| Crystal | System | Method | Remark | Surface-normal component of the infrared intensity per cell [km/mol] |
|---|---|---|---|---|
| α-cristobalite SiO2(101) with 4.9 single silanols per nm² | band of the C-O stretch of CO bonded to Ru (the lower in wavenumber of 2 such; one mode per cell) at the reacting site after the step Ru(chd)(CO)3 → Ru(chd)(CO)2* + CO (chd = 1,3-cyclohexadiene), 1.6 nm² cell | GGA-PBEsol | not checked against measurements; the product may have lower forms | 3.9 |